Calculated properties

Calculations on a single Mo adatom on Mo(110) with W in a quarter of its top layer with transition-state theory on RPBE with r2SCAN+rVV10's prefactor (remark: not checked against measurements; the added element's arrangement is assumed) yield a Γ_hop per path in the easiest direction at 25 °C of 55 s⁻¹, a Γ_hop per path in the easiest direction at 100 °C of 7200 s⁻¹, a Γ_hop per path in the easiest direction at 250 °C of 1.9e+06 s⁻¹ and a Γ_hop per path in the easiest direction at 400 °C of 4.1e+07 s⁻¹. With transition-state theory on RPBE with r2SCAN+rVV10's prefactor, we obtain for a single Ru adatom on the Cu_0.75Al_0.25 top layer of Cu(111) (remark: not checked against measurements; functionals disagree on its spin; the added element's arrangement is assumed) a Γ_hop per path in the easiest direction at 25 °C of 4.1e+07 s⁻¹, a Γ_hop per path in the easiest direction at 100 °C of 3.6e+08 s⁻¹, a Γ_hop per path in the easiest direction at 250 °C of 4.3e+09 s⁻¹ and a Γ_hop per path in the easiest direction at 400 °C of 1.7e+10 s⁻¹. With transition-state theory on PBEsol with r2SCAN+rVV10's prefactor, we obtain for a single Ru adatom on the Pt(100) surface (remark: the same calculation in r2SCAN+rVV10 missed its lab check on barriers) a Γ_hop per path in the easiest direction at 25 °C of 1.5e-10 s⁻¹, a Γ_hop per path in the easiest direction at 100 °C of 4.5e-06 s⁻¹, a Γ_hop per path in the easiest direction at 250 °C of 0.59 s⁻¹ and a Γ_hop per path in the easiest direction at 400 °C of 410 s⁻¹. Calculations on a single Ru adatom on Ru(0001) under 1.5% of biaxial tension with transition-state theory on PBEsol with r2SCAN+rVV10's prefactor (remark: not checked against measurements) yield a Γ_hop per path in the easiest direction at 25 °C of 110 s⁻¹, a Γ_hop per path in the easiest direction at 100 °C of 15000 s⁻¹, a Γ_hop per path in the easiest direction at 250 °C of 3.8e+06 s⁻¹ and a Γ_hop per path in the easiest direction at 400 °C of 8.3e+07 s⁻¹.